Simulation summary

β-ZrF4(100), reaction ZrCl* + 3 F* → Zr vacancy + ZrF3Cl(g) at a top Zr atom (originally bonded to 6 F), 1.54 nm² cell by rev-vdW-DF2//r2SCAN+rVV10 (remark: not checked against measurements) → ΔE$_{des}$ of the etch product 2.52 eV
amorphous HfO2 with 6.7 F per nm², reaction Hf(NMe2)* + 3 F* → Hf vacancy + HfF3(NMe2)(g) at a top Hf atom (originally bonded to 5 F and 1 O), 1.19 nm² cell by HSE06-D3(BJ)//r2SCAN+rVV10 (remark: not checked against measurements; one patch of a glass that a learned potential made; the surface is metastable, as it has a lower form) → ΔE$_{des}$ of the etch product 4.37 eV
α-AlF3(11-20), reaction AlH* + 2 F* → Al vacancy + AlHF2(g) at a top Al atom (originally bonded to 5 F), 1.39 nm² cell by RPBE//r2SCAN+rVV10 (remark: not checked against measurements) → ΔE$_{des}$ of the etch product 2.16 eV
α-Al$_2$O$_3$(0001) slab with a fluorinated surface holding 15.3 F per nm², reaction Al(dmae)2* + F* → Al vacancy + AlF(dmae)2(g) (dmae = 2-dimethylaminoethoxide) at a top Al atom (originally bonded to 3 O and 3 F), 1.37 nm² supercell by RPBE//r2SCAN+rVV10 (remark: not checked against measurements; a state may be metastable) → ΔE$_{des}$ of the etch product -0.04 eV